First-principles data

According to HSE06 hybrid DFT, a neutral In-on-Ag antisite (5-fold site) in La2Ag3Zn4In (space group P-4m2) (30-atom cell, from the pure elements) (remark: doubtful: it includes the strain energy of another functional's geometry) has an E_f of -0.4 eV.
According to DFT (PBEsol), a neutral Bi-on-S antisite (BiS) in RhBiS2 (space group R-3m) (28 atoms per supercell, pure elements as reference) (remark: doubtful) has an E_f of 2.1 eV.
At the BEEF-vdW level, a neutral Fe-on-Al antisite (next to 10 Fe) in Fe10GaAl5 (space group C2) (32-atom cell, from the pure elements) (remark: doubtful: it includes the strain energy of another functional's geometry) shows an E_f of 1.1 eV.
At the r2SCAN meta-GGA level, a neutral Cr-on-Au antisite (CrAu) in CrPd4Au4 (space group I4/mmm) (27 atoms per supercell, pure elements as reference) (remark: not the ground state; doubtful: it includes the strain energy of another functional's geometry) shows an E_f of 0.0 eV.
According to r2SCAN+rVV10, a neutral Fe vacancy (VFe) in FeIn2S4 (space group I-42m) (35 atoms per supercell, pure elements as reference) (remark: doubtful: it includes the strain energy of another functional's geometry) has an E_f of 2.0 eV.
According to MACE-MPA-0 (machine-learned potential), a neutral Br vacancy (VBr) (site 2 of 2) in CsNaPb2Br6 (space group R3) (30 atoms per supercell, pure elements as reference) has an E_f of 2.0 eV.
At the DFT (PBEsol) level, a neutral Zn vacancy (VZn) (4-fold site) in SrZn3Ga (space group I4mm) (25 atoms per supercell, pure elements as reference) shows an E_f of 0.9 eV.
At the r2SCAN+rVV10 level, a neutral K interstitial in K2AgCoH6 (space group P-3m1) (30-atom cell, from the pure elements) (remark: doubtful: it includes the strain energy of another functional's geometry) shows an E_f of 1.2 eV.
According to MACE-MPA-0 (machine-learned potential), a neutral C interstitial in CuMn2Ge2 (space group Pmma) (30-atom cell, from the pure elements) has an E_f of 1.5 eV.
At the DFT (PBEsol) level, a neutral O vacancy (VO) (site 5 of 8) in Cd4Sn5GeO16 (space group P-1) (26 atoms per supercell, pure elements as reference) shows an E_f of 2.7 eV.
At the r2SCAN meta-GGA level, a neutral interstitial Cu atom (Cu_i) in InGaN2 (space group Cc) (32 atoms per supercell, pure elements as reference) shows an E_f of 4.0 eV.
At the r2SCAN meta-GGA level, a neutral Cr vacancy in HfCrAl4 (space group Pmma) (24-atom cell, from the pure elements) shows an E_f of -0.1 eV.
At the r2SCAN+rVV10 level, a neutral W-on-Ti antisite (WTi) (site 2 of 4) in WTi8CrC10 (space group C2/m) (40 atoms per supercell, pure elements as reference) (remark: doubtful: it includes the strain energy of another functional's geometry) shows an E_f of 1.4 eV.
At the MS-B86bl level, a neutral Ge-on-Se antisite (site 3 of 5) in SnGe5SSe5 (space group Pm) (24-atom cell, from the pure elements) (remark: doubtful: it includes the strain energy of another functional's geometry) shows an E_f of 1.5 eV.
According to r2SCAN meta-GGA, a neutral Ir-on-La antisite (IrLa) in LaIrGe2Si (space group I4mm) (25 atoms per supercell, pure elements as reference) has an E_f of 5.3 eV.
According to WC, a neutral Al vacancy (VAl) in Mg3PdGa2Al3 (space group P31m) (27 atoms per supercell, pure elements as reference) (remark: doubtful: it includes the strain energy of another functional's geometry) has an E_f of 1.5 eV.
At the PET-OMAD-S (machine-learned potential) level, a neutral Cu vacancy (VCu) in Sc4PdCu2Ga (space group R-3m) (32 atoms per supercell, pure elements as reference) shows an E_f of 0.9 eV.
At the PET-OMAD-S (machine-learned potential) level, a neutral Y self-interstitial (Y_i) in Y8SbAs3Te4 (space group R-3m) (32 atoms per supercell, pure elements as reference) shows an E_f of 4.6 eV.
According to HSE06 hybrid DFT, a neutral Si vacancy (VSi) (site 1 of 5) in Si5Ge3Sn2 (space group Imm2) (30 atoms per supercell, pure elements as reference) (remark: doubtful: it includes the strain energy of another functional's geometry) has an E_f of 2.2 eV.
At the PET-OMAD-S+D3(BJ) (machine-learned potential) level, a neutral As-on-P antisite in InAlPAs (space group P-4m2) (32-atom cell, from the pure elements) shows an E_f of 0.2 eV.
According to optPBE-vdW, a neutral Ti vacancy (VTi) (7-fold site) in Ti2Ni2Sn (space group P42/mnm) (40 atoms per supercell, pure elements as reference) (remark: doubtful: it includes the strain energy of another functional's geometry) has an E_f of 2.6 eV.
According to r2SCAN meta-GGA, a neutral Se vacancy (VSe) in MgZn2SSe2 (space group I-4m2) (54 atoms per supercell, pure elements as reference) has an E_f of 4.2 eV.
At the r2SCAN meta-GGA level, a neutral Li self-interstitial (Li_i) in LiH2SeI (space group Pmma) (40 atoms per supercell, pure elements as reference) shows an E_f of -0.5 eV.
At the r2SCAN+SOC level, a neutral Rh vacancy (VRh) in RhCuZn6 (space group Pmm2) (32 atoms per supercell, pure elements as reference) (remark: doubtful: it includes the strain energy of another functional's geometry) shows an E_f of 1.7 eV.